| Compound | Symmetry | Theory | Remark | Mixing enthalpy with respect to Cmcm Au2PbP2 and Cmcm Au2SiP2 [meV/atom] |
|---|---|---|---|---|
| Au4PbSiP4 | Amm2 | PET-MAD-S 1.6 (machine-learned potential) | doubtful: the cell and its end members may not have kept one structure | -22.20 |